DFT results

Formula	Space group	System	Functional	Remark	Result
Cd2Be4Se5S	P1, #1	-	PBEsol	-	volume 19.5 Å³ per atom
Bi3Te2S	P-3m1, #164	Nb at the Bi position (Nb_Bi) (next to 3 S), 1-in-18 replacement	r2SCAN+rVV10	-	lattice constant a 4.310 Å; lattice constant c 23.64 Å; mean distance from the doped site to its 3 nearest neighbours 2.407 Å; change in volume per atom -1.211 %
TlI3	Pnma, #62	(001) face, 9.6 Å thick film	optPBE-vdW	doubtful: it includes the strain energy of another functional's geometry	surface energy 0.18 J/m²
Na3SbCo2O6	C2/m, #12	(010) face, 9.1 Å thick film	PBEsol	-	ionization potential 3.24 eV
SnGe2Si3N8	R-3m	O substituting for N (next to 1 Ge and 3 Si), 1 in 16	SCAN	-	net spin moment of the cell 0.983 μB; largest spin moment on one atom 0.351 μB
C14 Laves phase Na2Ba	P63/mmc	neutral N interstitial, 36-atom cell, Ba-rich	SG4	doubtful: it includes the strain energy of another functional's geometry	formation energy -0.18 eV
LaAgOSe	P4/nmm, #129	-	LDA	doubtful	mean electronic relative permittivity 8.016; long-wavelength refractive index (mean over directions) 2.831
La6AgIn5	-	thin (010)-oriented layer, parent-cubic {110} orientation, with a thickness of about 8 Å	r2SCAN	-	density of states within about 0.2 eV of the Fermi level 0.992 states/eV per atom